## B6 P1 (R$\bar{3}$m), at 15 GPa
GGA-PBEsol results
a: 5.854 Å
lattice parameter c: 11.48 Å
mass per unit volume: 2.802 g/cm3
mean nearest-neighbour distance: 1.721 Å
d$_{min}$(P–first shell): 1.867 Å
distance from P to its farthest first-shell neighbor: 1.867 Å
experimental value: B6 P1 (R-3m) at ambient pressure: density = 2.6 g/cm³ (crystal or theoretical maximum density); B6 P1 (boron carbide type, R-3m) at ambient pressure: a = 5.984, c = 11.85 Å (300 K, X-ray diffraction)